DFT results

When the (10-10) surface of BaMg2FeH8 (space group P-3m1) (3.9 Å film) is calculated with MS2, the ionization energy is 4.00 eV.
We ran TM on tetragonal PrAlGe (space group I4₁md) (remark: doubtful: it includes the strain energy of another functional's geometry) and found that its energy of formation is -0.79 eV/atom.
We ran r2SCAN meta-GGA on a neutral iridium monovacancy in trigonal IrRhNiAl₃ (space group P3m1) (36 atoms per supercell) and found that its mean outward shift of the defect site's first shell of neighbours is -0.028 Å and its largest shift of a host atom is 0.097 Å.
When Ta5NbW (space group Cm) is calculated with PET-OMAD-S (machine-learned potential), the transverse speed of sound in a polycrystal is 1.488 km/s and the elastic Debye temperature is 193.9 K.
We ran DFT-LDA on a neutral antimony monovacancy (5-fold site) in orthorhombic Sr₂Rh₄BiSb₃ (space group C222) (30 atoms per supercell) and found that its density of states within about 0.4 eV of the Fermi level is 0.622 states/eV per atom.
When a neutral aluminum-on-arsenic antisite (site 1 of 3) in monoclinic Ga₂Al₄As₃Sb₃ (space group Pm) (24 atoms per supercell) is calculated with HSE06 hybrid DFT, the theoretical widest gap near the Fermi level is 0.515 eV and the theoretical gap between filled and empty levels is 0.000 eV.
When a (112̄0) slab of trigonal FeCo₄Ni (space group P3m1) (4.9 Å thick layer) is calculated with HSE12 (remark: doubtful: it includes the strain energy of another functional's geometry), the surface energy is 1.09 J/m2.
When carbon-site phosphorus in orthorhombic tungsten semicarbide (space group Pbcn) (25% P-doped) is calculated with HSE06 hybrid DFT, the density of states within about 0.4 eV of the Fermi level is 0.386 states/eV per atom.
We ran r2SCAN meta-GGA on monoclinic ordered In₀.₃Ga₀.₃Al₀.₄P₀.₆Sb₀.₄ (space group Cm) and found that its energy of mixing from In3Al2P3Sb2 and Ga3Al2P3Sb2 in the R3m structure is 4.147 meV/atom.
We ran DFT (PBEsol) on a (112̄0) slab of rhombohedral YGaSe₂ (space group R3̄m) (4.0 Å thick layer) and found that its electron affinity is 3.16 eV.
We ran r2SCAN+rVV10 on orthorhombic Co₆Fe₃AlIn₂ (space group Immm) and found that its energy of formation is -0.12 eV/atom.
When tetragonal Ir₃Co₄Pt (space group P4mm) is calculated with r2SCAN meta-GGA, the lattice constant a is 2.726 Å, the lattice constant c is 13.81 Å, the density is 16.30 g/cm³, the mean distance to the nearest neighbour is 2.533 Å and the shortest distance between two atoms is 2.403 Å.
We ran r2SCAN+rVV10 on ScZrSi (space group P4/nmm) and found that its volume is 20.3 Å³/atom.
We ran MACE-MPA-0+D3(BJ) (machine-learned potential) on stannite-type silver zinc tin sulfide and found that its bulk modulus is 61 GPa.
When mercury-site bismuth (site 1 of 2) in monoclinic Cd₃Hg₂Zn₂S₇ (space group Cm) (substituted fraction x = 1/6) is calculated with HSE06 hybrid DFT, the theoretical widest gap near the Fermi level is 1.442 eV and the theoretical gap between filled and empty levels is 0.000 eV.
When gallium-site ruthenium in α-silver gallium oxide (substituted fraction x = 1/7) is calculated with vdW-DF-cx (remark: doubtful: it includes the strain energy of another functional's geometry), the substitution energy is 3.06 eV.